Calculated properties

| Crystal | Case | Functional | Remark | Result |
|---|---|---|---|---|
| otherwise H-covered Si(111) | reaction SiH3CH3(g) → SiH3* + CH3* (dissociative adsorption) at two neighbouring top atoms (bare Si and bare Si), 1.15 nm² cell | rev-vdW-DF2//r2SCAN+rVV10 | r2SCAN+rVV10 missed its lab check on barriers | activation barrier (from the adsorbed state) 1.01 eV; transition-state energy (relative to the separated reactants) 0.48 eV; reverse barrier 3.06 eV; overall barrier (largest rise from any state to a later one) 1.01 eV |
| α-cristobalite SiO2(101) surface with 4.9 Si-H groups per nm² | reaction Si-H* + SiMe3(NMe2) → Si-NMe2* + SiHMe3 (SiMe3(NMe2) = (dimethylamino)trimethylsilane), cell footprint 1.63 nm² | rev-vdW-DF2//r2SCAN+rVV10 | r2SCAN+rVV10 missed its lab check on barriers | activation barrier (from the adsorbed state) 1.46 eV; transition-state energy (relative to the separated reactants) 1.08 eV |
| Si0.5Ge0.5(100)-(2×1) with its dimer atoms each bearing one H | etch step (*Ge)2GeF2 + HF(g) → (*Ge)GeF3 + *GeH (HF breaking the Ge-Ge back bond; once the site has reacted with 1 HF), simulation cell with a 1.22 nm² cross-section parallel to the surface | rev-vdW-DF2//r2SCAN+rVV10 | r2SCAN+rVV10 missed its lab check on barriers; one random arrangement of the alloy | activation barrier (from the adsorbed state) 1.78 eV; transition-state energy (relative to the separated reactants) 1.36 eV; reverse barrier 1.39 eV |